Simulation summary

Vacancy-assisted Ru migration in TaN [P-62m] (substitutional on the Ta site, paired with V_Ta) was studied in optB86b-vdW on r²SCAN geometries (remark: not checked against measurements; activation energies built on it missed their lab check), where its Em along [001] equals 3.52 eV, its upper-bound activation energy for migration in three dimensions equals 4.68 eV and its highest saddle-point energy for solute jumps, relative to the most stable solute–vacancy pair equals 1.39 eV.
Within HSE06 ΔSCF on r²SCAN geometries, a Zn atom occupying an In lattice site adjacent to an Al atom occupying an In lattice site in bixbyite In2O3 (charge -1, on the In site with 6 O at 2.18 Å and the In site with 6 O at 2.13 to 2.23 Å, atom: Al with 6 O at 1.92 to 2.03 Å, part of the defect) (remark: such values missed their lab check, which had only other elements) is found to have an Al 2p binding energy minus that of aluminum substituting for indium in charge state 0 of -0.52 eV.
a near-interface Si vacancy in Al2O3/Si(001) (1.8 Å into the Si from interface 2, the lower (001) face of Si against Al2O3, at a site bonded to 4 Si) was studied in hybrid DFT (HSE06) (remark: one site in one model; the defect moves or rebonds away from this site; includes a wider rearrangement of the stack; not converged with the cell's size; this method missed its lab check), where its disproportionation energy U_eff for 2 D^q → D^(q+1) + D^(q−1), q = +1 equals -1.25 eV.
H interstitial in amorphous Ga-Zn-O (Ga:Zn = 2:1) (168-atom cell, configuration 7) was studied in HISS + transition-state theory with r²SCAN prefactors (remark: a learned potential made the glass; the activation energy is too high, to judge by measurements), where its Ea(D) of the defect (q = +1, 100–400 °C) equals 1.04 eV and its log10 of the pre-exponential factor of the diffusion coefficient in cm²/s, q = +1, from 100 to 400 °C equals -2.6.
A Ga atom (bonded to 4 O and 1 H; to 4 O without the defect; 1.89 Å from the defect) at interstitial H (charge -1; as H on metal; nearest metals Ga at 1.5 Å, Ga at 1.9 Å, Ga at 2.8 Å, In at 3.0 Å and Ga at 3.1 Å) in amorphous In-Ga mixed oxide with a molar In-to-Ga ratio of 1:2 was studied in HSE06 on r²SCAN geometries (remark: such values missed their lab check; a learned potential made the glass; usually not the lowest form at this charge), where its NQCC C_Q for Ga-71 equals 19.7 MHz.
a 6-atom Bi cluster on Al(111) (lowest form found, unreacted with the surface) was studied in DFT-PBEsol (remark: the same calculation in r2SCAN+rVV10 missed its lab check), where its energy gain per atom on clustering of isolated adatoms (positive if clustering is favorable) equals -0.09 eV, its ΔE for detaching one adatom to infinite separation on the surface equals -0.15 eV, its binding energy per atom relative to free atoms (positive = bound) equals 3.14 eV, its splitting energy into 4-atom + 2-atom adsorbed clusters equals -0.02 eV and its splitting energy into 3-atom + 3-atom adsorbed clusters equals -0.01 eV.
the second intermediate in the aqueous cleavage of the Si-O bond of Si(OH)3-OH by water (6 further explicit waters, in pure water, associative path; at this point: adduct) was studied in ωB97M-V/SMD//B3LYP-D4, where its Wiberg bond index of the Si–O bond to the leaving group equals 0.32, its partial charge on the central Si from IAO population analysis equals 1.88 e and its partial charge on the leaving oxygen from intrinsic atomic orbital analysis equals -0.72 e.
Within optB88-vdW on rev-vdW-DF2 geometries, an ordered monolayer of the amine C12H27N (R-NH2 → RNH2*, R = dodecyl) on clean Nb(110) (molecules packed at 3.72 per nm², 2 to a cell) (remark: this kind of calculation missed its lab check; such changes were mostly too negative; noisy by about 0.05 eV) is found to have a work function change upon coating of -2.33 eV.
Within DFT (r2SCAN), a free-standing 1.75 nm thick (112) film of NbP [I41md] (16 atomic layers, unlike faces with the top one Nb-terminated) (remark: this method missed its lab check on elements' work functions; magnetic here, unlike the bulk, perhaps spuriously) is found to have a (Φ_top + Φ_bottom)/2 of 4.09 eV.
A Rh atom occupying a Zr lattice site in m-ZrO2 (charge -3, atom: Zr with 7 O at 2.07 to 2.32 Å and 1 Rh at 2.72 Å, 2.7 Å from the defect) was studied in r²SCAN ΔSCF (remark: such values missed their lab check, which had only other elements), where its EB(Zr 3d) − EB(Zr 3d, perfect crystal) equals -1.06 eV, its initial-state component of the zirconium 3d XPS chemical shift, referenced to the defect-free host equals -0.71 eV and its final-state contribution to the Zr 3d core-level shift relative to the perfect crystal equals -0.35 eV.
Within DFT-PBEsol, the band of the Hf-O stretch of OH bonded to Hf (mixed with the bend of OH bonded to Hf and Si; the 2nd highest in wavenumber of 3 such; one mode per cell) at the reacting site after the step O-Hf(C5H5)(OH)2* + H2O → O-Hf(OH)3* + CpH (earlier: HfCp(NMe2)3 binds at O-H and loses NMe2 as HNMe2, then H2O replaces the grafted group's NMe2 with OH, releasing HNMe2 (twice)) on α-cristobalite SiO2(101) with 4.9 single silanols per nm² (1.6 nm² cell) (remark: the product may have lower forms) is found to have an average length of the stretching bonds of 1.989 Å.
an O dangling bond (backed by one Hf) near the interface of amorphous HfO2 on monolayer WSe2 (1.2 Å into the amorphous HfO2 from interface 1, total charge 0, reaction: O-H → bare O + H on a nearby anion) was studied in r²SCAN+rVV10 + harmonic transition-state theory (remark: one path at one site in one model; only H's modes are counted, with one too many at the saddle; no tunnelling; not checked against measurements), where its hydrogen/deuterium rate ratio of the forward reaction at 125 °C equals 1.0, its hydrogen/deuterium rate ratio of the forward reaction at 400 °C equals 1.0, its KIE (kH/kD) of the reverse reaction at 125 °C equals 1.1 and its KIE (kH/kD) of the reverse reaction at 400 °C equals 1.0.
heavily doped AlAs (F-43m) with 1.56% substitution of Al by Be ([Be] = 3.4×10²⁰ cm⁻³) (neutral dopants in a periodic supercell, undoped r2SCAN lattice parameters, without SOC) was studied in DFT (r2SCAN) (remark: not checked against measurements), where its Fermi velocity relative to that of the undoped band, corrected for supercell zone folding equals 0.98, its band-unfolding weight on the Fermi surface equals 95 %, its fraction of the band's weight on beryllium at the Fermi surface equals 0.8 % and its projected weight of the undoped band on the atom to be replaced, at the Fermi surface equals 0.3 %.
2H-MoTe2 (P63/mmc) with As on 1.56% of the Te sites (4.1×10²⁰ cm⁻³) (bulk layered crystal, periodic array of neutral dopants, at the undoped r2SCAN+rVV10 lattice, no spin-orbit coupling) was studied in LAK on r²SCAN+rVV10 geometries (remark: not checked against measurements), where its energy shift of the top of the valence band on doping, with the cores of the host atoms lined up equals 0.086 eV, its VBM spectral weight equals 81 %, its fraction of the valence band edge state on arsenic equals 3.5 %, its minority-spin VBM minus majority-spin VBM equals 0.113 eV, its doping-induced conduction band edge shift (aligned at the host cores) equals 0.022 eV and its band-unfolding weight of the CBM state equals 98 %.
A Ga atom (bonded to 4 O; 2.27 Å from the defect) at interstitial H (charge -1; as H on metal; nearest metals Ga at 1.5 Å, Ga at 2.3 Å, Ga at 2.9 Å, Ga at 3.3 Å and In at 3.4 Å) in amorphous In-Ga oxide (In:Ga = 1:5) was studied in LAK on r²SCAN geometries (remark: such values missed their lab check; a learned potential made the glass; usually not the lowest form at this charge), where its NQCC C_Q for Ga-71 equals -19.9 MHz.
An ordered monolayer of the carboxylic acid C9H18O2 (R-COOH → RCOO* + ½ H2, R = octyl) on clean Re(0001) (molecules packed at 5.08 per nm², 1 to a cell) was studied in r²SCAN+rVV10 on rev-vdW-DF2 geometries (remark: not checked against measurements), where its ΔE_rxn per molecule (vs uncoated surface + gas, negative if favourable) equals -2.18 eV and its φ (uncoated substrate) equals 5.16 eV.